{"formula": "L12-ordered Au3Ag", "xc": "optB86b-vdW", "calculated band gap [eV]": 0.00}
{"formula": "gallium(III) arsenide", "case": "(110) facet, 8.1 Å slab", "xc": "GGA-PBE", "calculated smallest direct gap [eV]": 1.143, "experimental value": "bulk GaAs (zincblende, F-43m): band gap 1.43 eV"}